Computed values

neutral hydrolysis of the B–O bond of the borosilicate glass model cluster B(OH)$_{2}$–OSi(OH)$_{3}$ in water, neat H₂O, associative path, 2 added explicit H₂O | ωB97M-V/SMD//B3LYP-D4 (remark: this method missed its lab check) | electronic energy of the third intermediate relative to the separated reactants (adduct) 7.5 kJ/mol | electronic energy of the fourth transition state relative to the separated reactants (B-O breaks and H transfer) 10.5 kJ/mol | electronic energy of the product complex relative to the separated reactants -45.5 kJ/mol
hydroxylated hexagonal (wurtzite) ZnO(10$\bar{1}$0) with terminal OH at 3.0, bridging OH at 3.0 and H$_{2}$O at 3.0 per nm², O atom (in ClMoO2; bonded to Mo; one of 2 alike) of reacted MoO2Cl2 (split into ClHMoO3 (with OH from the slab, with no bond to the surface) and Cl (on Zn)), surface coverage 0.75 nm⁻² | r2SCAN ΔSCF on r2SCAN+rVV10 geometries (remark: its lab check passed, but had no case like this; other products may be lower; less sure, as electrons probably drifted into a level that the hole pulls down) | core-level O 1s binding energy (from the vacuum level of the adsorbate-free surface, calibrated to one measured line) 536.11 eV | core-level O 1s binding-energy shift (relative to the substrate's own line) 1.16 eV | final-state (screening) part of the O 1s shift (relative to the substrate's own line) 0.35 eV
clean NiAl(110), Cl atom (bonded to Nb) of intact adsorbed NbCl5, surface coverage 1.08 nm⁻² | r2SCAN+rVV10 | bond length Cl-Nb 2.34 Å | height above the adsorbate-free surface's top heavy atom 4.6 Å
Ti(OH)$_{2}$Br$_{2}$ + H$_{2}$O → Ti(OH)$_{3}$Br + HBr (gas-phase protonolysis) | PBE0-D3(BJ)//ωB97X-D3(BJ) (remark: the same calculation in ωB97M-V missed its lab check on transition metals' reaction enthalpies) | reaction enthalpy at 298 K 24.5 kJ/mol
amorphous HfO2 with 6.7 OH per nm², C atom (bonded to 3 H and Si; one of 3 alike) of intact adsorbed SiMe3F, coverage 0.84 per nm² | HSE06 ΔSCF on r2SCAN+rVV10 geometries (remark: not checked against measurements; one small patch, and a learned potential made the glass) | core-level C 1s binding-energy shift (relative to C bonded to 3 H and Si in gaseous SiMe3F) -0.81 eV
gaseous NbC9H27N4Si, the monomer of Nb2(C3H9NSi)2(NMe2)6 (C3H9NSi has SMILES C[Si](C)(C)[N-2]), from the solid, SG P$\bar{1}$, 6 formula units in the primitive cell, packing transferred from the Ta analogue (hypothetical) | rev-vdW-DF2 | dipole moment 2.04 D
CH$_{3}$CH$_{2}$I* dissociation to CH$_{2}$CH$_{2}$I* + H* on Cl/Mo(110) with 8.9 Cl atoms/nm², in-plane cell area 1.12 nm² | r2SCAN+rVV10//rev-vdW-DF2 (remark: not checked against measurements; the layer rearranges into a higher form than its reference, and a lower one may exist) | reaction energy (each species adsorbed separately) 1.06 eV
alpha-Al2O3 [R-3c], Hf on Al's site next to Mg on Al's site, charge -1, spin 1/2, about C3 symmetry, nucleus: Mg with 6 O at 1.96 to 2.13 Å, part of the defect, 2.78 Å from the atom with the most spin | r2SCAN on HSE06 geometries (remark: the isotropic part lacks core polarization) | isotropic ²⁵Mg hyperfine coupling a -0.19 MHz | axial ²⁵Mg hyperfine coupling b (A∥ = a + 2b) -0.39 MHz
NH$_{2}$ on GaN(10$\bar{1}$0) with full OH coverage of the top Ga atoms and full H coverage of the top N atoms (one per atom), molecular adsorbate, areal density 1.01 nm⁻² | ωB97M-V//r2SCAN+rVV10 (remark: not checked against measurements) | adsorption energy (negative if bound) -0.46 eV
CH$_{3}$-functionalized amorphous SiO$_{2}$ (4.1 Si-CH$_{3}$ per nm²), one impact of a neutral 25 eV Ar atom, 0° incidence, line of flight 1.54 Å from O located 3.2 Å under the top and 1.40 Å from O located 5.8 Å under the top, surface temperature 0 K | r2SCAN molecular dynamics (remark: not checked against measurements; one trajectory, not a mean; a learned potential made the glass) | exit angle of the reflected Ar (from the normal) 34 degrees | scattering angle of the reflected Ar (from its incident direction) 146 degrees
Si-Si bond cleavage in SiH$_{2}$(SiH$_{3}$)-SiH$_{3}$ (a cluster model of silicon) by HF$_{2}$⁻ in aqueous solution, 1 explicit waters beyond the reactants, c(etchant) = 1 mol/L, associative | PBE0-D3(BJ)/SMD//B3LYP-D4 (remark: this method missed its lab check; the change with temperature is unreliable; with so few waters the barrier may be far off) | log10 of the Eyring rate per bond in s⁻¹ (80 °C, 1 mol/L of etchant) -5.4
HCO adsorbed on Ir(111) precovered with 3.1 acac per nm², 1.61 nm² cell, acac: acetylacetonate | rev-vdW-DF2 (remark: the layer rearranges into a lower form than its reference; the layer has a lower arrangement that the search missed; the search may have missed a lower arrangement of the layer) | shortest bond from adsorbate C to surface Ir 1.94 Å | shortest bond from adsorbate O to surface Ir 2.16 Å | C-H bond length within the adsorbate 1.11 Å | C-O bond length within the adsorbate 1.27 Å
amorphous In-Ga-Zn oxide (In:Ga:Zn = 1:3:6), O atom (bonded to 1 In, 1 Ga and 1 Zn; 2.90 Å from the defect) at an O vacancy holding one H (charge +1; as H on metal; the missing O was bonded to 1 Ga and 3 Zn; nearest metals Zn at 1.7 Å, Zn at 2.1 Å, Ga at 2.7 Å, Zn at 2.7 Å and Ga at 3.5 Å) | LAK on r2SCAN geometries (remark: such values missed their lab check; a learned potential made the glass) | quadrupole coupling C_Q of ¹⁷O 4.77 MHz
polar orthorhombic Hf$_{0.25}$Zr$_{0.75}$O$_{2}$ (space group 29) with cation-site Ba at 3.12% and compensating O vacancies on 1.56% of the O sublattice, cell and ions relaxed to zero stress, single Zr$_{24}$Hf$_{7}$BaO$_{63}$ SQS cell | r2SCAN+rVV10 | mean static permittivity (at fixed strain) 24.4 | static permittivity along the long axis a (at fixed strain) 21.3 | static permittivity along b (at fixed strain) 25.5 | static permittivity along the polar axis c (at fixed strain) 26.4
am-Ga$_{2}$O$_{3}$, Ga atom (neighbours O at 1.92, 1.93, 2.00 and 2.09 Å; H at 1.56 Å; nearest metal Ga at 2.92 Å; 1.56 Å from the defect) at an O vacancy with one H 3.0 Å away (charge -1; as H on metal; the missing O was bonded to 3 Ga; the metals nearest to the vacant site are Ga at 1.0 Å, Ga at 1.8 Å, Ga at 2.5 Å, Ga at 3.0 Å and Ga at 3.2 Å) | HSE06 on r2SCAN geometries (remark: such values missed their lab check; a learned potential made the glass; metals trap two of the electrons; includes a lasting rearrangement of the glass) | quadrupole coupling C_Q of ⁷¹Ga -27.8 MHz | field-gradient asymmetry η 0.10
Al$_{2}$O$_{3}$ on InGaZn$_{4}$O$_{7}$ (both amorphous), O atom (bonded to 1 H at 0.96 Å, 2 Zn at 1.96 to 2.07 Å and 1 In at 2.21 Å; bonded to the added H; 2.9 Å into the amorphous InGaZn4O7 from the interface) at Mg on Zn's site with added H (charge +1; 2.2 Å into the amorphous InGaZn4O7 from the interface) in a stack | r2SCAN ΔSCF on HSE06 geometries (remark: atoms' shifts narrowly missed their lab check; one small model of the interface) | core-level O 1s binding-energy shift (relative to the mean line inside the amorphous InGaZn4O7 without the defect) 1.84 eV
β-phase Si$_{3}$N$_{4}$ (0001) surface with areal densities of 6.0 NH$_{2}$/nm² and 6.0 NH/nm², band of the antisymmetric N-H stretch of NH2 bonded to Hf (2 modes per cell) at the reacting site after the step N-Hf(NH2)(NMe2)2* + NH3 → N-Hf(NH2)2(NMe2)* + HNMe2 (earlier: Hf(NMe2)4 binds at N-H and loses NMe2 as HNMe2, then NH3 replaces the grafted group's NMe2 with NH2, releasing HNMe2), in-plane cell area of 1.5 nm² | rev-vdW-DF2 (remark: the product may have lower forms) | mean length of the stretching bonds 1.022 Å
abstraction reaction Ta(CH$_{3}$)$_{3}$Cl$_{2}$ + OH → Ta(CH$_{2}$)(CH$_{3}$)$_{2}$Cl$_{2}$ + H$_{2}$O in the gas phase | CCSD(T)//ωB97X-D3(BJ) (remark: the same calculation in ωB97M-V missed its lab check on activation energies; its basis overbinds saddles with such heavy atoms, so the barrier is probably too low) | activation enthalpy at 298 K (from separated reactants, doublet path) -41.7 kJ/mol
CoH(PF$_{3}$)$_{4}$* on Co/Si-terminated CoSi$_{2}$(110) | detailed balance with unit sticking on rev-vdW-DF2 (remark: this method missed its lab check on binding energies) | log10 of the desorption rate constant in s⁻¹ (200 °C) 12.5 | log10 of the desorption rate constant in s⁻¹ (300 °C) 13.3 | log10 of the desorption rate constant in s⁻¹ (400 °C) 13.8
amorphous ternary oxide containing indium and zinc in a mole ratio of 1 to 2, O atom (bonded to 1 In and 4 Zn; 3.49 Å from the defect) at interstitial H (charge +1; as a hydroxyl; nearest metals Zn at 2.3 Å, Zn at 2.4 Å, Zn at 2.6 Å, Zn at 2.6 Å and Zn at 2.6 Å) | HSE06 on r2SCAN geometries (remark: such values missed their lab check; a learned potential made the glass) | quadrupole coupling C_Q of ¹⁷O -1.50 MHz
the reaction Co(tmeda)(CH3)Cl* + H* → Co(tmeda)Cl* + CH4* on Co(0001), tmeda: tetramethylethylenediamine | RPBE//rev-vdW-DF2 (remark: this method puts whole depositions too far uphill; a pose with a barely broken bond is lower) | reaction energy (each species adsorbed separately) -1.14 eV
the reaction CO* → C* + O* on Rh(211) precovered with 9.4 CO per nm², 1.07 nm² cell | r2SCAN+rVV10//rev-vdW-DF2 (remark: not checked against measurements; the slab's lower magnetic state isn't used) | reaction energy (each species adsorbed separately) 0.93 eV
amorphous In-Zn oxide (In:Zn = 1:5), O atom (neighbours Zn at 2.02 Å (which has 3 O), Zn at 2.05 Å (4 O), Zn at 2.08 Å (4 O), Zn at 2.11 Å (4 O), Zn at 2.17 Å (4 O); 2.75 Å from the defect) at an O vacancy (charge 0; the missing O was bonded to 4 Zn; nearest metals Zn at 1.7 Å, Zn at 1.8 Å, Zn at 1.9 Å, Zn at 2.1 Å and Zn at 3.2 Å), 1 eV broadening, energy scale calibrated to ZnO's measured peak | r2SCAN with a full core hole (remark: such values missed their lab check; a learned potential made the glass; it may ionize in a larger cell) | onset of the O K-edge absorption (where the cross-section reaches 0.25 Mb) 532.01 eV | centroid of the O K-edge absorption (over 528 to 548 eV) 538.23 eV | peak energy of the O K-edge absorption (1st of 2 peaks) 535.3 eV | peak energy of the O K-edge absorption (2nd of 2 peaks) 544.9 eV
amorphous ternary oxide containing indium and zinc in a mole ratio of 2 to 1, In atom (bonded to 6 O; to 5 O without the defect; 2.70 Å from the defect) at interstitial H (charge +1; as a hydroxyl; nearest metals In at 2.6 Å, In at 2.6 Å, In at 2.6 Å, In at 2.7 Å and Zn at 2.8 Å) | r2SCAN meta-GGA (remark: not checked against measurements; a learned potential made the glass; includes a lasting rearrangement of the glass; without the cell's charged background, about 0.2 eV higher per unit of positive charge; with the core hole its sign may differ) | initial-state In 1s binding-energy shift (relative to its element's mean in the defect-free film) 0.17 eV | initial-state In 1s binding-energy shift (relative to the same atom without the defect) -0.33 eV
amorphous In-Ga-Zn oxide (In:Ga:Zn = 2:3:1), In atom (neighbours O at 2.13, 2.16, 2.18, 2.19, 2.26 and 2.26 Å; nearest metal Zn at 2.86 Å; 2.67 Å from the defect) at interstitial H (charge +1; as a hydroxyl; nearest metals Ga at 2.6 Å, Zn at 2.6 Å, In at 2.7 Å, In at 2.7 Å and In at 2.7 Å) | r2SCAN ΔSCF (remark: not checked against measurements; a learned potential made the glass; the structure isn't a minimum in HSE06; includes a lasting rearrangement of the glass; without the cell's charged background, about 0.2 eV higher per unit of positive charge) | core-level In 3d binding-energy shift (relative to its element's mean in the defect-free film) 0.03 eV
polar orthorhombic Hf$_{0.25}$Zr$_{0.75}$O$_{2}$ with Si substituting for 3.12% of the cations, at zero stress, single quasirandom Zr$_{24}$Hf$_{7}$SiO$_{64}$ supercell without domain walls, tensor axes: 1 long axis, 3 along P (P = 0 in fluorite) | DFT-LDA (remark: not checked against measurements) | piezoelectric constant d33 -3.2 pm/V | piezoelectric constant d31 -2.0 pm/V | piezoelectric constant d32 -2.6 pm/V | piezoelectric constant d15 -3.2 pm/V | piezoelectric constant d24 10.9 pm/V | piezoelectric constant d33,f of a clamped film (along c) -4.67 pm/V
V_N near the Si$_{3}$N$_{4}$/Si(111) interface, within a-Si$_{3}$N$_{4}$, 0.8 Å beyond interface 1, first shell of 3 Si | r2SCAN meta-GGA (remark: one site in one model; one charge is only metastable; the same calculation in HSE06 missed its lab check) | transition level above valence band of Si (+1/0) 0.97 eV | transition level above valence band of Si (+1/-1) 0.86 eV
Cl adatom on Br-precovered, Si-terminated TaSi$_{2}$(10$\bar{1}$2) (7.9 Br/nm²), in-plane cell area 1.53 nm² | rev-vdW-DF2 (remark: the surface itself rearranges; the layer rearranges into a lower form than its reference; may include a further rebuilding of the surface) | net Bader charge on the adsorbate -0.71 e | work function change on adsorption -0.10 eV | highest harmonic wavenumber of the adsorbate 289 cm-1
thermal ALD of RhAl on Al/Rh-terminated RhAl(110) from Rh(CH2CHCH2)3, then Al(CH3)2Cl, then H2, doses: 10 Pa for 2 s then 100 Pa for 10 s then 100 Pa for 10 s, with 5 s purges | a mean-field microkinetic model on rev-vdW-DF2 (worse than guessing on published processes) (remark: this model missed its lab check; the model has no sink for the precursor's carbon, so any that stays limits growth; no growth of RhAl; that may be false, as this functional puts deposition too far uphill; not yet steady) | net Al growth per cycle (100 °C) 0.045 atoms/nm² | net Rh growth per cycle (100 °C) 0.045 atoms/nm²
gas-phase reaction Sc(Me-amd)3 → Sc(CH3NC(CH3)NCH2)(Me-amd)2 + H, Me-amd: N,N'-dimethylacetamidinate | a collision-limit estimate on ωB97M-V//PBE0-D3(BJ) with Lindemann falloff (remark: not checked against measurements) | log10 of an upper bound on the rate constant in s⁻¹ (300 °C, in 100 Pa of N2) -15.6
cubic yttrium sesquioxide [Ia$\bar{3}$, no. 206], Ge-for-Y substitution next to a Ca-for-Y substitution, most stable geometry for each charge state | HSE06 hybrid DFT (remark: its two charges lie on unlike sites or axes; not checked against measurements) | transition level above valence band (+1/0) 0.96 eV | pressure coefficient of the transition level's height above the valence band (+1/0) -10 meV/GPa | pressure coefficient of the transition level's depth below the conduction band (+1/0) 39 meV/GPa
(0001) face of 4H-SiC fully covered with OH, one on each surface Si atom, ordered monolayer of the aminosilane C14H16F17NSi (O-H* + R-SiMe2(NMe2) → O-SiMe2R* + HNMe2, R = 1H,1H,2H,2H-perfluorodecyl), areal density 3.05 nm⁻², 1-molecule supercell | rev-vdW-DF2 (remark: this kind of calculation missed its lab check; on the hexagonally stacked one of this polytype's two terraces; the reference surface relaxed to a lower form) | monolayer thickness (from the uncoated surface's top atom to the molecules', not counting H) 14.1 Å